Calculated properties

Within MACE-MPA-0+D3(BJ) (machine-learned potential), tetragonal HfZrGeSiO8 [#82] is found to have a Hill-averaged shear modulus GH of 94.55 GPa, an E_Hill of 248.8 GPa, an elastic modulus C11 of 397.0 GPa, an elastic modulus C12 of 163.5 GPa, an elastic modulus C13 of 149.3 GPa and an elastic modulus C33 of 321.9 GPa.
orthorhombic ScIn2N3 [#71] was studied in PET-OMat-S (machine-learned potential), where its Hill-averaged shear modulus GH equals 94.98 GPa, its E_Hill equals 239.8 GPa, its maximum phonon frequency at Γ (simulation cell) equals 495.6 cm^-1, its mixing energy relative to ScN and InN in the Fm-3m structure equals 48.70 meV atom⁻¹, its Voigt-Reuss-Hill Poisson ratio ν_VRH equals 0.263 and its polycrystalline longitudinal sound velocity equals 6.505 km/s.
orthorhombic BaCaGa8 [#65] was studied in MACE-MPA-0 (machine-learned potential), where its Hill-averaged shear modulus GH equals 21.02 GPa, its E_Hill equals 53.98 GPa and its maximum phonon frequency at Γ (simulation cell) equals 219.4 cm^-1.
Within LDA, cubic Pb4Te3S [#221] (remark: doubtful) is found to have a Hill-averaged shear modulus GH of 31.60 GPa, an E_Hill of 78.90 GPa, a Voigt-Reuss-Hill Poisson ratio ν_VRH of 0.248, a polycrystalline longitudinal sound velocity of 3.329 km/s, an aggregate shear-wave velocity VS of 1.927 km/s and a Debye temperature (elastic) of 204.2 K.
monoclinic Mn5Pt3Ni4 [#6] was studied in PET-OMat-S (machine-learned potential) (remark: not the ground state), where its Hill-averaged shear modulus GH equals 73.24 GPa, its E_Hill equals 184.2 GPa, its maximum phonon frequency at Γ (simulation cell) equals 284.1 cm^-1, its Voigt-Reuss-Hill Poisson ratio ν_VRH equals 0.258, its polycrystalline longitudinal sound velocity equals 4.384 km/s and its aggregate shear-wave velocity VS equals 2.506 km/s.
monoclinic Pt6Li3Pd [#6] was studied in PET-OMat-S (machine-learned potential), where its Hill-averaged shear modulus GH equals 64.25 GPa, its E_Hill equals 168.5 GPa, its maximum phonon frequency at Γ (simulation cell) equals 449.0 cm^-1 and its mixing energy relative to Pt3Pd2 and Pt3Li2 in the R-3m structure equals -19.75 meV atom⁻¹.
Within PET-OMat-S (machine-learned potential), Ni2BiAsP2 [P21] is found to have a Hill-averaged shear modulus GH of 45.98 GPa, an E_Hill of 120.5 GPa, a maximum phonon frequency at Γ (simulation cell) of 353.3 cm^-1 and a mixing energy relative to NiAsP and NiBiP in the Pca21 structure of 38.25 meV atom⁻¹.
rhombohedral In2AlGaS6 [#146] was studied in PET-MAD-S 1.6 (machine-learned potential), where its Hill-averaged shear modulus GH equals 28.36 GPa, its E_Hill equals 76.51 GPa, its maximum phonon frequency at Γ (simulation cell) equals 369.5 cm^-1, its mixing energy relative to InGaS3 and InAlS3 in the R3c structure equals 2.991 meV atom⁻¹, its Voigt-Reuss-Hill Poisson ratio ν_VRH equals 0.349 and its polycrystalline longitudinal sound velocity equals 5.303 km/s.